First-principles data

Crystal & Space group & Theory & Formation energy per atom [eV per atom] \\
\hline
tetragonal Ba$_2$Ca$_6$La$_3$Sr & I4mm & PBEsol & 0.1 \\
Mg3Hg3S4Te2 & P3m1 & rev-vdW-DF2 & -0.6 \\
hexagonal AgAuRb$_2$Te$_2$ & P$\bar{6}$m2 & r2SCAN & -0.8 \\
orthorhombic PdPtRhSc & Pmmm & r2SCAN & -0.9 \\